Simulation summary

Formula; Space group; Theory; Field gradient Vzz (Al) [×10²¹ V/m²]; Field gradient's asymmetry (Al); Quadrupole coupling size (Al) [MHz]; Highest NQR line (Al) [MHz]
Al2PtPd9; P4/mmm, No. 123; DFT-r2SCAN; -0.20; 0.00; 0.709; 0.213